- theta-Al2O3 (C2/m), (110) surface, 11.4 Å film: PBE0@PBE E_vac − E_CBM 2.43 eV; vs expt.: Al2O3 (phase not stated): electron affinity 1.92 eV
- hexagonal indium(II) telluride (InTe) (P6̄m2), ultrathin sheet, 1 layer thick: PBE+D3 E_vac − E_CBM 3.79 eV
- germanium(IV) oxide (GeO₂), (001) surface slab, around 9 Å in thickness: optB88-vdW E_vac − E_CBM 6.17 eV
- SiO2 (C2221), (110) surface, 13.0 Å film: DFT-r2SCAN E_vac − E_CBM 4.19 eV; vs expt.: SiO2 (amorphous): electron affinity 0.9 eV (298 K)